Computed values

Formula	System	Functional	Remark	Result
α-cristobalite SiO₂(101) with a single-silanol density of 4.9 nm⁻²	reaction Mg-O-H* + TiCl4 → Mg-O-TiCl3* + HCl (next cycle's ligand exchange; following O-H* + MgCp2 → O-Mg(C5H5)* + CpH and then O-Mg(C5H5)* + H2O → O-Mg(OH)* + CpH; the grafted Mg is bonded to two O and one OH of the surface), in-plane supercell area of 1.63 nm²	transition-state theory on rev-vdW-DF2//r2SCAN+rVV10	r2SCAN+rVV10 missed its lab check on barriers; other bonds change too; the products lie above the transition state; the reference surface relaxed to a lower form; the starting fragment isn't quite the equation's	base-10 logarithm of the forward reaction rate constant (s⁻¹) from the adsorbed complex at 100 °C 4.9; base-10 logarithm of the forward reaction rate constant (s⁻¹) from the adsorbed complex at 200 °C 6.6; base-10 logarithm of the forward reaction rate constant (s⁻¹) from the adsorbed complex at 300 °C 7.6; base-10 logarithm of the forward reaction rate constant (s⁻¹) from the adsorbed complex at 400 °C 8.4
otherwise clean InP(110) surface	reaction Ga(C2H5)2* → GaC2H5* + H* + C2H4(g) (β-hydride elimination; the group's β H atom goes to a surface In atom that is bonded to its site) at two bonded surface atoms (In-H and P-Ga(C2H5)2), A = 1.47 nm² per surface cell	transition-state theory on ωB97M-V//r2SCAN+rVV10	not checked against measurements; the products lie above the transition state; this method's largest rise lies between other states	base-10 logarithm of the rate constant (s⁻¹) at 400 °C, with the start of the path as the reference state -0.3; base-10 logarithm of the rate constant (s⁻¹) at 550 °C, with the start of the path as the reference state 2.2; base-10 logarithm of the rate constant (s⁻¹) at 700 °C, with the start of the path as the reference state 3.9
otherwise H-covered Ge(001)-2×1	reaction Si2H5* + H* → SiH2* + SiH4(g) (elimination from an adsorbed fragment; the group's SiH3 leaves with the other site's H, and its Si atom bonds to that site) at the two atoms of one dimer (Ge-Si2H5 and Ge-H), 2.56 nm² cell	transition-state theory on rev-vdW-DF2//r2SCAN+rVV10	not checked against measurements; a lower path may exist; a spin crossing wasn't calculated	log₁₀ of the first-order rate constant for barrier crossing at 300 °C, in s⁻¹ -3.4; log₁₀ of the first-order rate constant for barrier crossing at 400 °C, in s⁻¹ -0.8; log₁₀ of the first-order rate constant for barrier crossing at 500 °C, in s⁻¹ 1.2
NH₂/NH-terminated β-Si₃N₄(101̄0) (4.5 NH₂/nm², 4.5 NH/nm²)	etch step (*N)3SiF + HCl(g) → (*N)2SiClF + *NH (HCl breaking the Si-N back bond), simulation cell of 1.32 nm²	transition-state theory on HSE06-D3(BJ)//r2SCAN+rVV10	r2SCAN+rVV10 missed its lab check on barriers; a higher saddle may lie on the way; a proton is already shared or passed in the adsorbed state	log10 k (k in s⁻¹, reaction from the adsorbed state, 25 °C) -24.6; log10 k (k in s⁻¹, reaction from the adsorbed state, 250 °C) -8.7; log10 k (k in s⁻¹, reaction from the adsorbed state, 600 °C) -0.1
otherwise clean Si(001)-(2×1) surface	reaction SiH2Cl* → SiH2* + Cl* (decomposition of an adsorbed fragment; the group's Cl moves to a surface Si atom that is three or more bonds from its site, and its Si atom bonds to a surface Si atom that is two bonds from its site) at the two atoms of one dimer (Si-SiH2Cl and Si-Cl), A = 2.36 nm² per surface cell	transition-state theory on RPBE//r2SCAN+rVV10	r2SCAN+rVV10 missed its lab check on barriers; a state with two lone dangling bonds may have a lower, spin-polarized form; the reference surface relaxed to a lower form	log₁₀ of the first-order rate constant for barrier crossing at 400 °C, in s⁻¹ 6.4; log₁₀ of the first-order rate constant for barrier crossing at 600 °C, in s⁻¹ 7.7; log₁₀ of the first-order rate constant for barrier crossing at 800 °C, in s⁻¹ 8.4; log₁₀ of the first-order rate constant for barrier crossing at 1000 °C, in s⁻¹ 9.0
hydrogen-passivated Si₀.₅Ge₀.₅(100)-2×1 surface with a single H bonded to every dimer atom	etch step (*Si)2(*SiH)Ge(OH) + H2O(g) + H2O(g) → (*Si)2Ge(OH)2 + *SiH2 + H2O(g) (H2O breaking the Ge-Si dimer bond, with a second H2O as the proton's relay), Ge site, starting coordination 1 O (1.81 Å) + 3 Si (2.40, 2.41, 2.46 Å), rupture of the 2.46 Å bond, lateral cell area 1.22 nm²	transition-state theory on rev-vdW-DF2//r2SCAN+rVV10	r2SCAN+rVV10 missed its lab check on barriers; a lower path may exist; one random arrangement of the alloy; the saddle may be that of another motion	log10 k (k in s⁻¹, reaction from the adsorbed state, 25 °C) -11.6; log10 k (k in s⁻¹, reaction from the adsorbed state, 250 °C) -1.4; log10 k (k in s⁻¹, reaction from the adsorbed state, 600 °C) 3.9
monoclinic HfO₂(1̄11) ALD starting surface with 2.3 terminal hydroxyls and 2.3 bridging hydroxyls (OH) per nm²	reaction O-H* + Sb(NMe2)3 → O-Sb(NMe2)2* + HNMe2 (first ligand exchange), A = 1.31 nm² per surface cell	transition-state theory on HSE06-D3(BJ)//r2SCAN+rVV10	r2SCAN+rVV10 missed its lab check on barriers; the barrier may be largely the molecule's release from another site	log10 of the surface reaction rate constant in s⁻¹, starting from the adsorbed state, at 100 °C 8.5; log10 of the surface reaction rate constant in s⁻¹, starting from the adsorbed state, at 200 °C 9.4; log10 of the surface reaction rate constant in s⁻¹, starting from the adsorbed state, at 300 °C 10.0; log10 of the surface reaction rate constant in s⁻¹, starting from the adsorbed state, at 400 °C 10.4
hydroxylated β-Ga2O3(010), with 5.8 terminal OH and 5.8 bridging OH per nm²	reaction O-GaEt2* + O3 → O-GaEt(CH2CH2-OOOH)* (oxidant's insertion; following O-H* + GaEt3 → O-GaEt2* + C2H6; the grafted Ga is bonded to one O and one OH of the surface), 1.37 nm² cell	transition-state theory on rev-vdW-DF2//r2SCAN+rVV10	not checked against measurements; a higher saddle may lie on the way; a lower path may exist; an electron probably moves on adsorption; one determinant describes ozone poorly; the surface has already gained unpaired spins	log10 of the surface reaction rate constant in s⁻¹, starting from the adsorbed state, at 100 °C 3.5; log10 of the surface reaction rate constant in s⁻¹, starting from the adsorbed state, at 200 °C 5.5; log10 of the surface reaction rate constant in s⁻¹, starting from the adsorbed state, at 300 °C 6.7; log10 of the surface reaction rate constant in s⁻¹, starting from the adsorbed state, at 400 °C 7.6